Q: What does r2SCAN give for K2BaTa2O7 (I4/mmm)?
A: The band-gap shift per unit pressure is 8.7 meV/GPa, the calculated volume deformation potential of the band gap a_V is -0.90 eV, the calculated dE_g^dir/d ln V is -0.72 eV and the B is 103 GPa.

Q: What does r2SCAN give for PtCu8Au2 (Immm)?
A: The real part of the dielectric function at 633 nm is -10 and the optical dielectric constant (imaginary part, 633 nm) is 14.

Task: estimate the r2SCAN result for VNi14Ga (P4/mmm).
Answer: NN Ni–Ni separation 2.45 angstrom, NN Ni–Ga separation 2.48 angstrom and NN V–Ni separation 2.48 angstrom

Task: estimate the r2SCAN result for SrZn2In3 (C2/m).
Answer: intraband plasma frequency 4.30 eV, square root of the mean-square Fermi velocity 7.31 ×10⁵ m/s, resistivity–mean free path product (ρλ) 21.4 ×10⁻¹⁶ Ω m², lowest free-carrier plasma energy 2.37 eV, ω_p,max 5.00 eV and ρ × λ (best axis) 16.4 ×10⁻¹⁶ Ω m²

Q: What does r2SCAN give for sodium aluminate (P4_12_12)?
A: The bulk modulus B is 86 GPa.

Task: estimate the r2SCAN result for ordered Ba1.5Sr1.5Au2 (Amm2).
Answer: bare conduction-electron plasma energy E_p 2.20 eV, lowest unscreened intraband plasma energy over electric-field directions 1.98 eV, lowest bulk plasmon energy 3.13 eV, transparency bandwidth above the plasmon resonance 0.00 eV, −ε_1/ε_2 at 633 nm 0.79 and opaque-surface solar absorptance α_sol 37 %

Task: estimate the r²SCAN+rVV10 result for Rb3CeP2Se8 (P21/c).
Answer: m_e* (DOS) 4.3 m₀, effective conduction band density of states (300 K) 2.2e+20 cm^-3, ΔE to next CB (same spin) 0.04 eV, hole DOS effective mass 15 m₀, effective density of states in the valence band at 300 K 1.4e+21 cm^-3 and spacing between the uppermost valence band and the next one of like spin 0.01 eV

Task: estimate the r2SCAN result for MgAg2Ga4 (Imm2).
Answer: N(E_F) 0.36 per eV per atom

Task: estimate the r2SCAN result for RuRh6Pt (P4/mmm).
Answer: average Bader charge of Ru 0.24 e, average Bader charge of Rh 0.02 e and average Bader charge of Pt -0.34 e

Q: What does r²SCAN+rVV10 give for InSiAs (Imm2)?
A: The occupied As 4s band center relative to the valence band maximum is -11.15 eV, the 4p-projected electron count per As site in the occupied bands is 3.7 and the occupied As 4p band center relative to the valence band maximum is -3.13 eV.

Q: What does r2SCAN give for YSc2ZnO (P4/mmm)?
A: The C11 is 193 GPa, the C12 is 62.5 GPa, the C13 is 42.3 GPa, the C33 is 213 GPa, the C44 is 65.1 GPa and the C66 is 83.9 GPa.

Q: What does r2SCAN give for Ni7ZnSb2As2 (I4/mmm)?
A: The N(E_F) is 0.61 per eV per atom.